Computed values

r2SCAN+SOC run on ordered Ga0.8Al0.2P0.6As0.4(11-20) (R3m, rhombohedral), d_slab = 7.8 Å finished: ionization potential (IP) = 5.52 eV
HSE06 run on TiO (P-62m), In substituting for Ti (6-fold site), 1 in 18 (remark: doubtful: it includes the strain energy of another functional's geometry) finished: energy of substitution = 5.78 eV
r2SCAN run on NaLuPd6O8 (Pm-3, cubic), neutral native O interstitial (O_i), 32-atom supercell finished: displacement d_max of the most displaced host atom = 0.775 Å
HSEsol run on ScInS2(11-20) (P63/mmc, hexagonal), d_slab = 5.5 Å finished: EA = 2.83 eV
PBEsol run on stishovite (SiO2) finished: polycrystalline shear modulus in the Voigt-Reuss-Hill approximation = 211.5 GPa, Hill Young's modulus E_H = 511.9 GPa, second-order elastic constant C11 = 424.8 GPa, second-order elastic constant C12 = 200.2 GPa, second-order elastic constant C13 = 184.5 GPa, second-order elastic constant C33 = 716.3 GPa [expt.: shear modulus = 220.3 GPa (stishovite), Young's modulus = 536.16 GPa (stishovite, 298 K, isotropic aggregate average from single-crystal elastic constants), C11 = 466 GPa (stishovite, Brillouin scattering), C12 = 211 GPa (stishovite (rutile structure), 298 K), C13 = 203 GPa (stishovite (rutile structure), 298 K), C33 = 776 GPa (stishovite (rutile structure), 298 K)]
r2SCAN run on IrPt2B2(100) (C2/m, monoclinic), d_slab = 12.1 Å finished: nearest-neighbor distance averaged over all atoms = 2.091 Å, geometric slab thickness excluding atomic radii = 10.40 Å, minimum nearest-neighbour distance = 2.000 Å
SOGGA run on Ti2TaSi6 (C222, orthorhombic), neutral Si vacancy (V_Si) (10-fold site), 36-atom supercell finished: density of states N(E) averaged over approximately E_F ± 0.4 eV = 0.406 states/eV per atom
HSE06 run on CsLiPbSe2 (C2/m), (001) surface, 9.8 Å film finished: nearest-neighbor distance averaged over all atoms = 2.817 Å, geometric slab thickness excluding atomic radii = 6.228 Å, minimum nearest-neighbour distance = 2.584 Å